Computed values

We ran hybrid DFT (HSE06) on Na$_2$BeZnP$_2$ in Ibam and found that its computed smallest valence-to-conduction band separation at the same k-point is 2.12 eV.
We ran DFT (r2SCAN) on MgOsB in P6$_2$22 (non-spin-polarized) and found that its volumetric mass density is 8.93 g/cm3, its E$_{coh}$ per atom is 5.08 eV atom⁻¹ and its DOS(E$_F$) is 0.54 per eV per atom.
We ran DFT (r2SCAN) on Ba$_2$SnGeO$_6$ in Fm$\bar{3}$m and found that its computed VBM–CBM gap is 0.81 eV.
When SrBe$_3$P$_3$ in Pm$\bar{3}$n is calculated with DFT (r2SCAN), the formation enthalpy is -0.62 eV atom⁻¹.
We ran DFT (r2SCAN) on Rb$_2$Cd$_3$O$_4$ in C2/c and found that its average volume per atom is 18.8 Å3/atom.
We ran PBE, for the best-conducting or the mean polarisation on CaCd$_3$In$_4$ in P4/mmm (wavelength: 532, thickness: 10) and found that its lowest plasmon energy (best-conducting or mean polarization) is 9.89 eV.
We ran DFT (r2SCAN) on Bi$_2$HfWO$_8$ in C2 and found that its volumetric mass density is 6.53 g/cm3, its E$_{hull}$ (compound itself excluded from the hull) is 163 meV/atom and its E$_{coh}$ per atom is 5.64 eV atom⁻¹.
When Nb$_2$N$_3$ in C2/c is calculated with DFT (r2SCAN), the average volume per atom is 11.9 Å3/atom.